First-principles data

compound, system, functional, remark, "ν_min(S) (lowest of 3 modes, fixed host) [cm-1]", frequency ν of the second stiffest of the three localized S modes with the host held fixed [cm-1], wavenumber ν̃ of the highest of three localised sulfur vibrations in a static lattice [cm-1]
interstitial S beneath the Si-terminated (10-11) surface of hexagonal MoSi2, "S in its lowest-energy position at depths up to 2.15 Å, 1.4 atoms nm⁻²", rev-vdW-DF2, "a host atom moved far off its site; metastable, as a structure with a displaced host atom lies over 1 eV lower", 190, 274, 439